Calculated properties

| crystal | space group | case | method | remark | result |
|---|---|---|---|---|---|
| Pb2Mg2SSe3 | P4mm, no. 99 | external pressure of 6 GPa | DFT (r2SCAN) | doubtful | electron effective mass m* 0.32 m_0 |
| C10H4F2O2Se | Pnma, no. 62 | - | r2SCAN+D3(BJ) | - | direction-averaged hole mass m_h (harmonic mean) 8.131 m_0; Voigt–Reuss–Hill shear modulus 4.80 GPa; Hill-averaged Young's modulus 12.71 GPa; ν (Hill average) 0.323 |
| MnIrO4 (manganese iridium oxide) | P21, no. 4 | - | HSE06+D3(BJ) | doubtful | net magnetic moment μ 0.33 μB per atom |
| C4Cl4S3 | P-1 | +1.5% biaxial strain in the (001) plane | r2SCAN+D3(BJ) | - | strain-induced change in total energy 0.616 meV/atom; direction-averaged in-plane stress σ_ip (positive for tension) 0.314 GPa |